Within PW6B95-D3(BJ)//ωB97X-D3(BJ), the gas-phase ligand exchange SiH3Br + AlH3 → SiH4 + AlH2Br (remark: not checked against measurements) is found to have a ΔH of reaction at 298 K of -78.7 kJ/mol.

platinum interstitial in amorphous Ni₆₀Nb₄₀ (relaxed from the largest voids, site-averaged) was studied in DFT-r2SCAN (remark: not checked against measurements; a learned potential made the glass), where its E_sol (ref. bulk Pt) equals -0.57 eV and its insertion energy at the transition state of the easiest hop, with respect to bulk Pt equals 0.90 eV.

Within harmonic transition-state theory on rev-vdW-DF2, the reaction SiH3N(CH3)2* → N(CH3)2* + SiH3* on Ru/Si-terminated CsCl-type RuSi(110) precovered with 4.1 N(CH3)2 per nm² (lateral cell area: 0.97 nm²) (remark: this method missed its lab check on clean surfaces' barriers; the surface itself rearranges; the layer rearranges into a higher form than its reference, and a lower one may exist; a pose with a barely broken bond is lower; an adsorbed state may be short-lived; the saddle has no imaginary mode on a rigid slab; may be too fast, as any rise to the separated fragments isn't counted; further bonds break past the saddle) is found to have a log₁₀ of the forward rate constant k_f (s⁻¹) at 200 °C of -6.9, a log₁₀ of the forward rate constant k_f (s⁻¹) at 300 °C of -3.7 and a log₁₀ of the forward rate constant k_f (s⁻¹) at 400 °C of -1.4.

Within ωB97M-V//ωB97X-D3(BJ), the gas-phase protolysis Al(CH3)2Cl + CH3SH → Al(CH3S)(CH3)Cl + CH4 is found to have an Eckart transmission coefficient for the highest-energy transition state at 100 °C of 2.7, an Eckart transmission coefficient for the highest-energy transition state at 200 °C of 1.8, an Eckart transmission coefficient for the highest-energy transition state at 300 °C of 1.5 and an Eckart transmission coefficient for the highest-energy transition state at 400 °C of 1.4.

Within PW6B95-D3(BJ)//ωB97X-D3(BJ), an intermediate of the gas-phase addition Nb((CH3)3CN)(N(CH3)2)3 + BCl3 → Nb(BCl2NC(CH3)3)(N(CH3)2)3Cl (on the singlet surface, new bonds made with the old ones still present) (remark: not checked against measurements) is found to have an enthalpy minus the summed enthalpies of the isolated reactants, all at 298 K of -136.5 kJ/mol.

the F_O defect in amorphous InGaZnO₄ with a low mass density of 5.24 g cm⁻³ (O site originally coordinated by two Zn at 1.99 and 2.00 Å and two In at 2.05 and 2.16 Å) was studied in DFT-HSE06 (remark: a learned potential made the glass; not checked against measurements; one site in one model; includes a lasting rearrangement of the glass), where its energy change on filling the oxygen vacancy from ½F₂ (charge 0 before and +1 after, Fermi level at the conduction band edge, negative if favourable) equals -4.35 eV and its energy change on filling the oxygen vacancy from ½F₂ (charge +2 before and +1 after, Fermi level at the conduction band edge, negative if favourable) equals -4.80 eV.

Within r2SCAN+rVV10, polar Pca2₁ orthorhombic ZrO₂ (in-plane lattice fixed to the polar phase's (011) plane at -2% biaxial strain, most stable orientation of this phase) is found to have a Q_Bader(Zr), mean of 2.69 e and a Q_Bader(O), mean of -1.34 e.

Within RPBE, Mo substituting for Ni at the Σ9 (221)[11̄0] symmetric tilt grain boundary in CsCl-type NiAl (solute concentration at the boundary of 1 atom/0.74 nm²) (remark: not checked against measurements; the cut leaves faces that lie above the crystal's plain ones) is found to have a ΔW_sep per solute atom (Rice-Wang), solute at the most stable site of either fracture surface, negative for embrittlement of 0.60 eV.